Simulation summary

compound  space group  functional  V/N [Å³/atom]
Ga₂In₅Sb₃As₄  No. 160  r2SCAN  30